First-principles data

Q: What does binary-encounter-Bethe (BEB) theory on Hartree-Fock orbitals with an ωB97M-V threshold give for gaseous Al(CF3)Cl (name: chloro(trifluoromethyl)aluminium) (remark: not checked against measurements)?
A: The total ionisation cross section σ_ion for 10 eV electrons is 0.148 Å², the total ionisation cross section σ_ion for 12 eV electrons is 0.388 Å², the total ionisation cross section σ_ion for 15 eV electrons is 1.05 Å², the total ionisation cross section σ_ion for 20 eV electrons is 2.71 Å², the total ionisation cross section σ_ion for 30 eV electrons is 5.69 Å² and the total ionisation cross section σ_ion for 50 eV electrons is 8.58 Å².

Task: estimate the binary-encounter-Bethe (BEB) theory on Hartree-Fock orbitals with an ωB97M-V threshold result for gaseous PbMe4 (name: tetramethyllead) (remark: not checked against measurements; too low, as an outer core shell is left out).
Answer: total ionisation cross section σ_ion for 10 eV electrons 0.536 Å², total ionisation cross section σ_ion for 12 eV electrons 1.71 Å², total ionisation cross section σ_ion for 15 eV electrons 3.27 Å², total ionisation cross section σ_ion for 20 eV electrons 7.35 Å², total ionisation cross section σ_ion for 30 eV electrons 12.7 Å² and total ionisation cross section σ_ion for 50 eV electrons 16.6 Å²

Q: What does binary-encounter-Bethe (BEB) theory on Hartree-Fock orbitals with an ωB97M-V threshold give for gaseous Al(OMe) (name: methoxoaluminium) (remark: not checked against measurements)?
A: The total ionisation cross section σ_ion for 10 eV electrons is 0.318 Å², the total ionisation cross section σ_ion for 12 eV electrons is 0.911 Å², the total ionisation cross section σ_ion for 15 eV electrons is 2.00 Å², the total ionisation cross section σ_ion for 20 eV electrons is 3.60 Å², the total ionisation cross section σ_ion for 30 eV electrons is 5.78 Å² and the total ionisation cross section σ_ion for 50 eV electrons is 7.33 Å².

Task: estimate the binary-encounter-Bethe (BEB) theory on Hartree-Fock orbitals with an ωB97M-V threshold result for gaseous MoCl2(CO) (name: carbonyldichloromolybdenum) (remark: not checked against measurements; Hartree-Fock's electronic state may differ from DFT's; a ground state's spin is unsure).
Answer: total ionisation cross section σ_ion for 10 eV electrons 0.0971 Å², total ionisation cross section σ_ion for 12 eV electrons 0.368 Å², total ionisation cross section σ_ion for 15 eV electrons 2.02 Å², total ionisation cross section σ_ion for 20 eV electrons 4.99 Å², total ionisation cross section σ_ion for 30 eV electrons 9.11 Å² and total ionisation cross section σ_ion for 50 eV electrons 12.5 Å²